crystal & symmetry & functional & sensor FOM (clamped thin film) [GV/m] \\
\hline
manganese selenogallate & I$\bar{4}$ & derived from Berry phases under strain for piezoelectricity (r2SCAN+rVV10, with HSE06's ε∞) & 1.5 \\